Calculated properties

Within r2SCAN on HSE06 geometries, a Ni_La center in hexagonal La₂O₃ (charge q = +1, electron spin 2, symmetry ≈ Cs) (remark: a lower, rearranged state exists) is found to have a summed spin population Σρ(La) of 0.02 electrons, a summed spin population Σρ(Ni) of 1.97 electrons and a summed spin population Σρ(O) of 2.02 electrons.